Simulation summary

We ran r2SCAN on Zr2Fe3Al (R-3m) and found that its average Zr Bader charge is 1.23 e, its average Fe Bader charge is -1.02 e and its average Al Bader charge is 0.61 e. When orthorhombic calcium magnesium titanium oxide (CaMg14TiO16) (Pmmm, No. 47) is calculated with r2SCAN+U, the average Ca Bader charge is 1.47 e, the average Mg Bader charge is 1.74 e, the average Ti Bader charge is 1.52 e and the average O Bader charge is -1.71 e.